Within r2SCAN, non-crystalline In-Si oxide with In and Si in a 14:1 molar ratio (remark: a learned potential made the glass; not checked against measurements) is found to have a share of linked metal-oxygen polyhedra that share a corner of 68 %, a share of linked metal-oxygen polyhedra that share an edge of 31 % and a share of linked metal-oxygen polyhedra that share a face of 1 %.
a shorted metal/Al0.67Sc0.33N/metal structure ((0001)-oriented wurtzite film, Hf(0001) electrodes) (thickness: 8 cation planes, alloy ordering: zigzag chains of the minority cation, electrodes: hcp Hf strained to the film, domain state: single) was studied in LDA on r²SCAN+rVV10 geometries (remark: not checked against measurements; an interface reacted; a band edge is near the Fermi level in r2SCAN+rVV10, so carriers may spill into the film), where its out-of-plane electric field E_film (negative if opposed to the polarization P) equals 3.8 MV/cm.
Within rev-vdW-DF2, Mo(NH2)F4* + H* → Mo(NH2)F3* + HF* on the Mo/N-terminated β-Mo2N(001) surface (remark: the barrier may be too low, as DFT didn't follow the whole path) is found to have a r(Mo···F) of the scissile bond in the transition structure of 3.44 Å, a F···H distance in the TS geometry (bond making) of 1.12 Å, an absolute value of the transition-state imaginary frequency, frozen slab of 338 cm-1, a q_Bader(ads) at the TS of -1.33 e and an E_ZPE(TS) − E_ZPE(IS) of -0.06 eV.
Within r²SCAN-D4//ωB97X-D3(BJ), the gas-phase dissociation SiBr(OMe)3 → Si(OMe)3 + Br (remark: not checked against measurements) is found to have a BDE at 0 K of 4.32 eV.
Within r2SCAN, Zr at the Ga position in hexagonal gallium(III) nitride (charge state +1) is found to have an average net Bader charge of 4 nitrogen atoms at a distance of 2.1 Å from the defect centre of -1.66 e, a QTAIM charge of a single N atom 3.1 Å away from the defect centre of -1.63 e, an average net Bader charge of 6 gallium atoms at a distance of 3.2 Å from the defect centre of 1.61 e and an average net Bader charge of 6 gallium atoms at a distance of 3.3 Å from the defect centre of 1.61 e.
Within r2SCAN, polar orthorhombic (Pca21) HfO2 ((111) film at -3% biaxial strain, uniform polarization reversal with oxygen crossing the cation planes, through Pbcm) (remark: not checked against measurements) is found to have a polarisation switching barrier of 152.5 meV per formula unit and a spontaneous polarization Ps (half the switched charge along c) of 66.9 μC/cm².
Within RPBE on rescaled r²SCAN geometries, B at a vacancy trap on the Si sublattice of titanium monosilicide (No. 62) (2 Si and 7 Ti around B, counting Si vacancy formation relative to pure Si, B chemical potential set by its α-rhombohedral phase) (remark: not checked against measurements) is found to have a dissolution energy neglecting zero-point vibrations of 0.54 eV.
Within rev-vdW-DF2, the C2H6–MoSi2(110) adsorption system (tetragonal substrate, molybdenum/silicon surface termination) (remark: this method missed its lab check on binding energies) is found to have a harmonic ΔG_ads at 200 °C, 10 Pa of 0.65 eV, a harmonic ΔG_ads at 300 °C, 10 Pa of 0.86 eV and a harmonic ΔG_ads at 400 °C, 10 Pa of 1.06 eV.
Within PBEsol, the (100) surface of Pb (Fm-3m) (unreconstructed) (remark: not checked against measurements) is found to have a vacuum work function of 3.9 eV. As measured, it has a work function of 4.01 eV ((100) face).
Within r²SCAN-D4/SMD//B3LYP-D4 with no outer waters, the aqueous conversion of [Co(C6H5O7)(H2O)3]⁻ (octahedral, quartet, ligand bound by 1 alcohol OH and 2 carboxyl O, protonated at coordinated alcohol O) to [Co(C6H5O7)(H2O)2]⁻ (trigonal bipyramidal, quartet, ligand bound by 1 alcohol OH and 2 carboxyl O, protonated at coordinated alcohol O) (balanced by liquid water; ligand, in any protonation state: citrate) (remark: not checked against measurements) is found to have a standard Gibbs energy change (ΔG°, 25 °C) of 17.4 kJ/mol.
Within transition-state theory on ωB97M-V//r²SCAN+rVV10, tetraisopropoxohafnium adsorbed on OH-terminated amorphous Al2O3 (7.2 OH nm⁻²) (2.22 nm² supercell, gas pressure 10 Pa) (remark: not checked against measurements; includes a surface proton's move; one patch of a glass that a learned potential made; the slab has a lower form) is found to have a log₁₀ of the equilibrium fractional surface coverage of the undissociated molecule at 250 °C, reactions excluded of 0.0.
Within HSE06+rVV10 on r²SCAN+rVV10 geometries, single Ru atom on free-standing ML 1H-MoS2 with a pair of nearest-neighbour vacant S columns (adsorbed state, 77-atom supercell of the sheet) is found to have a highest occupied molecular orbital (HOMO) energy with respect to the vacuum on the atom's side of the sheet of -5.76 eV and a LUMO energy referenced to vacuum at the atom-bearing face of -4.85 eV.
the gas-phase ligand exchange TiF4 + SiH2Cl2 → TiClF3 + SiH2ClF was studied in r²SCAN-D4//ωB97X-D3(BJ) (remark: not checked against measurements), where its ΔrH(298 K) equals -18.0 kJ/mol.
the gas-phase reaction BH2F → BF + H2 was studied in RPBE//PBE0-D3(BJ) (remark: the same calculation in ωB97M-V missed its lab check on main-group barriers), where its activation enthalpy of an individual reaction step at 298 K equals 362.2 kJ/mol.
Within r²SCAN-D4//ωB97X-D3(BJ), the gas-phase ion-pair formation e⁻ + V(NMe2)3 → V(NMe2)2⁺ + NMe2⁻ + e⁻ (remark: not checked against measurements) is found to have an Eth (thermochemical, 0 K) of 8.42 eV.
Within B2GP-PLYP-D3(BJ)//ωB97X-D3(BJ), the gas-phase dissociative ionization e⁻ + GeF4(SMe2) → GeF4⁺ + Me2S + 2 e⁻ (remark: not checked against measurements) is found to have an Eth (thermochemical, 0 K) of 15.40 eV.
Within rev-vdW-DF2//r²SCAN+rVV10, the reaction Zn(OH)* + F* + H2O(g) → Zn(OH)2* + HF(g) at a top Zn atom (originally bonded to 4 F and 1 O) on fluorinated w-ZnO(10-10) (11.9 F/nm²) (1.34 nm² surface cell) (remark: not checked against measurements; the surface is metastable, as it has a lower form) is found to have a reaction energy ΔE for taking up the ligand of 0.07 eV.
an isolated neutral K–Se atom pair (collision treated classically, repulsive wall only, lowest state found, as a function of relative translational energy) was studied in scalar-relativistic ωB97M-V (remark: not checked against measurements), where its momentum-transport cross section for collisions at 100 eV equals 4.03 Å², its momentum-transport cross section for collisions at 300 eV equals 2.36 Å², its momentum-transport cross section for collisions at 1000 eV equals 1.14 Å² and its momentum-transport cross section for collisions at 3000 eV equals 0.555 Å².
the aqueous cleavage of the Si-H bond of Si(SiH3)3-H (a cluster model of silicon) by HO2⁻ (keeping its O-O bond) (3 further explicit waters, etchant at 1 mol/L, associative path) was studied in r²SCAN-D4/SMD//B3LYP-D4 (remark: this method missed its lab check), where its ΔGRC relative to isolated reactants (T = 25 °C) equals 24.0 kJ/mol, its ΔG‡(TS1) vs. separated reactants (Si–O formation, 25 °C) equals 35.9 kJ/mol, its Gibbs free energy of the intermediate (adduct) relative to the separated reactants at 25 °C equals 24.4 kJ/mol, its ΔG‡ of TS2 (Si–H scission with H transfer, 25 °C) measured from the separated reactants equals 62.2 kJ/mol and its Gibbs free energy of the product complex relative to the separated reactants at 25 °C equals -28.4 kJ/mol.
An In atom (bonded to 5 O; 3.77 Å from the defect) at interstitial H (charge -1; as a hydroxyl; nearest metals In at 2.5 Å, In at 2.6 Å, Zn at 2.6 Å, Zn at 2.7 Å and In at 2.9 Å) in amorphous In-Ga-Zn oxide (In:Ga:Zn = 5:1:6) was studied in LAK on r²SCAN geometries (remark: such values missed their lab check, which had only other elements; a learned potential made the glass; it may ionize in a larger cell; metals trap two of the electrons, and in HSE06 such forms are almost never as stable as charge +1; includes a lasting rearrangement of the glass), where its quadrupole coupling constant C_Q of ¹¹⁵In equals 263 MHz.
Within scalar-relativistic CCSD(T), an isolated pair of neutral Pd and Sb atoms (lowest electronic state found, relative to the separate atoms) (remark: not checked against measurements) is found to have a pair potential V(r) at r = 1.5 Å of 27.42 eV, a pair potential V(r) at r = 1.6 Å of 16.60 eV, a pair potential V(r) at r = 1.8 Å of 4.922 eV, a pair potential V(r) at r = 2 Å of 0.267 eV, a pair potential V(r) at r = 2.2 Å of -1.208 eV and a pair potential V(r) at r = 2.4 Å of -1.647 eV.
Within LC-ωPBE, a dangling bond of C3≡Si• type near the Al2O3/4H-SiC(0001) interface (0.8 Å into the 4H-SiC from interface 1, the Si face, (0001), of 4H-SiC against Al2O3, total charge 0, reaction: Si• + H2O → Si-OH + H) (remark: one path at one site in one model; an end point may not be fully relaxed; the path dips below its end; not checked against measurements) is found to have an energy difference between final and initial states, E_f − Ei of -0.54 eV.
A self-supporting film (orientation (111), thickness 0.46 nm) of intermetallic Mo3Al (No. 223) (7-layer slab, Al-terminated on both sides) was studied in RPBE on rescaled r²SCAN geometries, where its DOS at EF equals 1.01 states/(eV atom).
Within rev-vdW-DF2//r²SCAN+rVV10, trifluoroacetylacetone (enol) adsorbed on bare Ge(100), with buckled dimers (p(2×2)) (molecular adsorption, coverage 0.78 nm⁻²) (remark: the same calculation in r2SCAN+rVV10 missed its lab check) is found to have an E_ads (negative for stable adsorption) of -1.20 eV.
Within rev-vdW-DF2, an ordered monolayer of the thiol C12H26S (R-SH → RS* + H*, R = dodecyl, H* on a surface anion) on bare rutile TiO2(110) (coverage 3.49 molecules nm⁻², 2 per surface cell) (remark: not checked against measurements; sensitive to the slab's thickness; protons moved, so the layer isn't quite the equation's product) is found to have a monolayer formation energy per molecule from the uncoated substrate and the vapor (negative values favorable) of -1.78 eV and an energy change per unit area on reaction of the gas with the uncoated surface (negative if energy is released) of -6.2 eV/nm².
Within HSE06 on r²SCAN geometries, an In atom (neighbours O at 2.04, 2.08, 2.19, 2.21 and 2.23 Å; nearest metal Ga at 3.11 Å; 4.12 Å from the defect) at interstitial H (charge 0; as H on metal; nearest metals Zn at 1.7 Å, In at 2.2 Å, In at 2.8 Å, In at 3.0 Å and Ga at 3.2 Å) in amorphous In-Ga-Zn-O (In:Ga:Zn = 10:1:1) (remark: a learned potential made the glass; the structure isn't a minimum in HSE06; this method's Ga and In couplings were 30 to 70% too small in two measured radicals; the isotropic part lacks core polarization; this form is never the stable one in HSE06) is found to have a Fermi contact term for ¹¹⁵In of -89.8 MHz, a principal hyperfine parameter Aii of ¹¹⁵In (smallest in magnitude) of -83.2 MHz, an A_mid(¹¹⁵In) (hyperfine principal value of intermediate magnitude) of -92.5 MHz and an A_max(¹¹⁵In) (hyperfine principal value of largest magnitude) of -93.7 MHz.
SiH4 adsorbed on OH-terminated amorphous SiO2 (4.1 OH nm⁻²) (1.45 nm² supercell, gas pressure 10 Pa) was studied in transition-state theory on ωB97M-V//r²SCAN+rVV10 (remark: not checked against measurements; one patch of a glass that a learned potential made; the slab has a lower form), where its log₁₀ of the equilibrium fractional surface coverage of the undissociated molecule at 250 °C, reactions excluded equals -7.1.
Au-site Al at the energy barrier top for 1/6[11-2] shear on (111) in gold (No. 225) was studied in RPBE on r²SCAN geometries (remark: not checked against measurements), where its E_seg at the site nearest the fault plane, negative for binding equals -0.025 eV.
Within LC-ωPBE-D3(BJ)/SMD//B3LYP-D4, water-induced Si–O bond scission in aqueous Si(OH)2F-OSiH3 (a molecular model of SiO2) (microsolvated by 3 additional waters, in pure water, associative channel, not the lowest located) (remark: this method missed its lab check) is found to have a ΔG‡ at 25 °C (maximum rise in G from the reactants or any prior minimum) of 64.5 kJ/mol.
amorphous In-Al-Zn-O (In:Al:Zn = 1:1:1) was studied in HSE06 (remark: a learned potential made the glass; not checked against measurements), where its In character of the lowest unoccupied state equals 27 %, its Al character of the lowest unoccupied state equals 6 %, its Zn character of the lowest unoccupied state equals 15 % and its O character of the lowest unoccupied state equals 52 %.
A Si dangling bond (backed by three O) (charge +1; 3.2 Å into the amorphous SiO2 from the interface; nearest its centre are Si at 0.0 Å, O at 1.6 Å and O at 1.6 Å) in a stack of atomistic model 2 of SiO2 on the (110) surface of silicon was studied in PBEsol on HSE06 geometries (remark: atoms' shifts narrowly missed their lab check; one small model of the interface), where its initial-state shift in the 2p binding energy of one silicon atom caused by the defect centered 3.1 Å away equals 0.69 eV, its initial-state shift in the 2p binding energy of one silicon atom caused by the defect centered 3.2 Å away equals 0.66 eV, its initial-state shift in the 2p binding energy of one silicon atom caused by the defect centered 3.3 Å away equals 0.84 eV, its initial-state shift in the 2p binding energy of one silicon atom caused by the defect centered 3.4 Å away equals 1.73 eV, its initial-state shift in the 1s binding energy of one oxygen atom caused by the defect centered 3.6 Å away equals 0.61 eV and its initial-state O 1s core-level shift (CLS) in binding energy due to the defect for a single atom at 3.7 Å from its centre (lower in value of 2 inequivalent sites there) equals 0.99 eV.
oxygen vacancy in amorphous In–Ga–Zn–O (In:Ga:Zn = 2:1:3) (site average) was studied in DD-PBE0 + transition-state theory with r²SCAN prefactors (remark: a learned potential made the glass; not checked against measurements), where its log10 of the vacancy hop rate (s⁻¹), lowest-barrier hop, charge state +2, 100 °C equals 5.5, its log10 of the vacancy hop rate (s⁻¹), lowest-barrier hop, charge state +2, 250 °C equals 7.7 and its log10 of the vacancy hop rate (s⁻¹), lowest-barrier hop, charge state +2, 400 °C equals 8.8.